First-principles data

r2SCAN gives interstitial Pt in B4C in Cm a nearest-neighbour Pt–B distance, charge state +2 of 1.97 Å, a nearest-neighbour Pt–B distance, charge state +1 of 1.96 Å and a nearest-neighbour Pt–B distance, charge state -2 of 1.99 Å.